Within r2SCAN molecular dynamics, the recoil ejection of HfCl2 from the surface of amorphous HfO2 with 6.7 OH per nm², then modified (added HCl: 5.0 per nm²) (single trajectory, 7.127 eV kick to the whole HfCl2 group along the outward normal (4 Hf-O and 1 Hf-Cl surface bonds, Hf 1.85 Å below the topmost atom), 1.19 nm² cell at 0 K, fragment taken as the kicked atoms with the ligands they carried, less any lost on the way) (remark: may be off, as the trajectory didn't conserve energy well; a learned potential made the glass) is found to have a kinetic energy of the departing fragment along the surface normal at t = 391.3 fs of 0.48 eV, a kinetic energy of the departing fragment along the surface normal at t = 488.8 fs of 0.32 eV and a kinetic energy of the departing fragment along the surface normal at t = 581.8 fs of 0.55 eV.
Within r2SCAN molecular dynamics, the recoil ejection of Cu from the surface of pristine Cu(110) after an uptake of 8.4 Cl atoms nm⁻² (kick along the outward normal to the Cu atom, which has 7 Cu-Cu and 2 Cu-Cl bonds to the surface and lies 1.82 Å below the highest atom, 0.72 nm² cell at 0 K, one trajectory after a recoil of 6.24 eV, the departing fragment being the kicked atoms with any ligands that hung on them, less any that have broken away) is found to have a kinetic energy of the departing fragment along the surface normal at t = 105.14 fs of 1.55 eV, a kinetic energy of the departing fragment along the surface normal at t = 131.29 fs of 1.06 eV and a kinetic energy of the departing fragment along the surface normal at t = 162.55 fs of 0.56 eV.
Within r2SCAN molecular dynamics, the recoil ejection of AlO from the surface of pristine Al(111) after an uptake of 7.3 O atoms nm⁻² (outward-normal kick to the whole AlO group incl. shared ligands, 8 Al-Al, 1 Al-O and 2 O-Al bonds to the surface, Al 0.70 Å below the highest atom, 0.83 nm² cell, 0 K, single trajectory at 11.66 eV recoil, departing fragment = kicked atoms plus ligands still attached, minus any that broke away) is found to have a kinetic energy of the departing fragment along the surface normal at t = 72.67 fs of 1.32 eV, a kinetic energy of the departing fragment along the surface normal at t = 96.2 fs of 1.00 eV, a kinetic energy of the departing fragment along the surface normal at t = 123.93 fs of 0.39 eV and a kinetic energy of the departing fragment along the surface normal at t = 159.97 fs of 0.47 eV.
Within r2SCAN molecular dynamics, the recoil ejection of ZnF from the surface of rearranged form of amorphous InGaZnO4 with OH, then modified (added HF: 3.4 per nm²) (kick along the outward normal to the group ZnF as a whole with ligands that it shared with its neighbours, which has 3 Zn-O and 1 F-Zn bonds to the surface and whose Zn lies 1.29 Å below the highest atom, 1.16 nm² cell at 0 K, one trajectory after a recoil of 8.927 eV, the departing fragment being the kicked atoms with any ligands that hung on them, less any that have broken away) (remark: may be off, as the trajectory didn't conserve energy well; a learned potential made the glass) is found to have a kinetic energy of the departing fragment along the surface normal at t = 11.8 fs of 8.26 eV, a kinetic energy of the departing fragment along the surface normal at t = 23.8 fs of 7.32 eV, a kinetic energy of the departing fragment along the surface normal at t = 35.8 fs of 6.24 eV, a kinetic energy of the departing fragment along the surface normal at t = 50.8 fs of 4.71 eV, a kinetic energy of the departing fragment along the surface normal at t = 67.3 fs of 3.15 eV and a kinetic energy of the departing fragment along the surface normal at t = 88.3 fs of 1.71 eV.
Within r2SCAN molecular dynamics, the recoil ejection of SiO from the surface of (10-10) facet of β-Si3N4, bare before replacement of 2 N by 3 O at 3.0 nm⁻² (single trajectory, E_recoil = 13.9 eV, SiO with its bridging ligands kicked collectively along the outward normal, 2 Si–N + 1 Si–O + 1 O–Si bonds to the surface, Si depth 0.88 Å below the top atom, cell area 1.32 nm², 0 K, leaving fragment = kicked atoms + ligands still attached − any lost) is found to have a kinetic energy of the departing fragment along the surface normal at t = 118.66 fs of 0.97 eV.